Computed values

B2GP-PLYP-D3(BJ)//ωB97X-D3(BJ) run on gaseous CoBr(CO)3, name: bromotricarbonylcobalt (remark: not checked against measurements; a ground state's spin is unsure; spin-contaminated) finished: adiabatic electron affinity = 1.70 eV
optB88-vdW//rev-vdW-DF2 run on loss of one H atom from adsorbed CH3C(CH)CH to the Al/Sc-terminated Al3Sc(111) surface, leaving CH3C(C)CH* and H* (remark: the same calculation in rev-vdW-DF2 missed its lab check) finished: activation barrier relative to the adsorbed reactant = 1.49 eV